| Compound | System | Method | Remark | Result |
|---|---|---|---|---|
| model SiOCH: methylated a-SiO$_{2}$, 2.8 Si-CH$_{3}$ nm⁻², 1.4 OH nm⁻² | reaction O-[C3H9Si]* + CoCp2 → O-Co(C5H5)* + [C3H9Si]C5H5 (CoCp2 = bis(cyclopentadienyl)cobalt) at a full inhibitor layer of (dimethylamino)trimethylsilane (bound by SiMe3(NMe2) + H* → SiC3H9* + C2H7N; 0.7 per nm²), in-plane cell area 1.45 nm² | rev-vdW-DF2//r²SCAN+rVV10 | not checked against measurements; its electronic state is in doubt; one patch of a glass that a learned potential made; the slab may have a lower form | reaction energy from the separated reactants to the separated products 2.41 eV |
| bare Co(0001) slab | reaction HfCl4 → HfCl3* + Cl* at a full inhibitor layer of ethanol (bound by EtOH → C2H5O* + ½ H2; 5.4 per nm²), less one molecule per cell,, in-plane cell area 1.47 nm² | rev-vdW-DF2//r²SCAN+rVV10 | not checked against measurements; the inhibitors move aside, over an unknown barrier; the reference layer relaxed to a lower form | reaction energy to the adsorbed products, relative to the separated reactants -1.32 eV |
| Al(CH$_{3}$)Cl* → AlCl* + CH$_{3}$* on Mo(110) | - | RPBE//rev-vdW-DF2 | this method puts whole depositions too far uphill; a pose with a barely broken bond is lower | reaction energy with each species adsorbed separately -0.60 eV |
| Al–Cl bond cleavage AlCl* → Al* + Cl* on the Al/Rh-terminated (110) face of RhAl | - | r²SCAN+rVV10//rev-vdW-DF2 | this method puts whole depositions too far uphill | reaction energy with each species adsorbed separately 0.82 eV |
| the reaction SiHCl2* → SiCl2* + H* on Si/Ti-terminated C54-TiSi2(131) (axes a < b < c) | - | r²SCAN+rVV10//rev-vdW-DF2 | not checked against measurements | reaction energy with each species adsorbed separately -0.48 eV |
| bond scission in Ni(CO)$_{3}$* to give Ni(CO)$_{2}$* and CO* on NiSi(010) with a mixed Ni–Si termination (axis convention b < a < c) | - | r²SCAN+rVV10//rev-vdW-DF2 | this method puts whole depositions too far uphill | reaction energy with each species adsorbed separately -0.36 eV |
| CNH* → CN* + H* on the Si-terminated CoSi$_{2}$(111) surface | - | RPBE//rev-vdW-DF2 | not checked against measurements | reaction energy with each species adsorbed separately 0.18 eV |
| bare Ru(0001) slab | reaction Ru(tmm)(CO)3 → Ru(tmm)(CO)2* + CO* (Ru(tmm)(CO)3 = tricarbonyl(trimethylenemethane)ruthenium) at a full inhibitor layer of isopropanol (bound by iPrOH → C3H7O* + ½ H2; 3.8 per nm²), in-plane cell area 1.57 nm² | optB88-vdW//r²SCAN+rVV10 | not checked against measurements; the inhibitors move aside, over an unknown barrier | reaction energy to the adsorbed products, relative to the separated reactants -1.33 eV |
| formation of CH$_{3}$CHCH$_{2}$* and Pt* from Pt(CH$_{2}$CHCH$_{2}$)* and H* on the Si-terminated (011) surface of PtSi (lattice constants b < a < c) | - | RPBE//rev-vdW-DF2 | this method puts whole depositions too far uphill | reaction energy with each species adsorbed separately 0.26 eV |
| bare Cu(111) slab | reaction SiMe2(nBu)(NMe2) → SiMe2(nBu)* + NMe2* (SiMe2(nBu)(NMe2) = butyl(dimethylamino)dimethylsilane), in-plane cell area 1.48 nm² | optB88-vdW//r²SCAN+rVV10 | not checked against measurements | reaction energy to the adsorbed products, relative to the separated reactants -0.38 eV |
| Cl atom transfer from adsorbed MoOCl$_{4}$ to the Si-terminated (112) surface of tetragonal MoSi$_{2}$, leaving MoOCl$_{3}$* | - | RPBE//rev-vdW-DF2 | this method puts whole depositions too far uphill; the surface itself rearranges | reaction energy with each species adsorbed separately -1.09 eV |
| Al(C$_{2}$H$_{5}$)F* dissociation to Al(C$_{2}$H$_{5}$)* + F* on the NiAl(110) surface exposing both Al and Ni | - | r²SCAN+rVV10//rev-vdW-DF2 | this method puts whole depositions too far uphill | reaction energy with each species adsorbed separately 0.90 eV |